DFT results

compound & method & remark & result \\
\hline
Mo on Se's site in free-standing monolayer 2H-WSe2 & rev-vdW-DF2 & - & charge state with the lowest formation energy at midgap E$_{F}$ 0.00 e \\
substrate-free 1L 2H-WS$_{2}$ with one Fe adatom & dielectric-dependent range-separated hybrid r²SCAN & - & charge state with the lowest formation energy at midgap E$_{F}$ 1 e; most positive thermodynamically stable charge 1 e; most negative stable charge state 0.00 e \\
2% biaxially compressed free-standing ML 2H-MoS$_{2}$ containing one O_S defect & dielectric-dependent range-separated hybrid r²SCAN & - & charge state with the lowest formation energy at midgap E$_{F}$ 0.00 e; lone stable charge state 0.00 e \\
Sb_BV_N centre in freestanding single-layer hexagonal BN & hybrid DFT (HSE06) & - & charge state with the lowest formation energy at midgap E$_{F}$ 0.00 e; most positive thermodynamically stable charge 1 e; most negative stable charge state -1 e \\
substrate-free 1L 2H-MoSe$_{2}$ with one K adatom & rev-vdW-DF2 & a further charge may be stable & charge state with the lowest formation energy at midgap E$_{F}$ 1 e \\